DFT results

Calculations on aqueous [Pd(C2H3N3)2(H2O)2]²⁺ (square planar, singlet, ligand bound by 2 ring N, protonated at ring N ×2; ligand, in any protonation state: 1,2,4-triazole) with B3LYP-D4/C-PCM with no outer waters yield a shortest bond length from Pd to the ligand's ring N of 1.989 Å, a longest bond length from Pd to the ligand's ring N of 1.995 Å, a d_min(Pd–OH2) of 2.071 Å and a max. palladium–water bond length r(Pd–O_w) of 2.078 Å.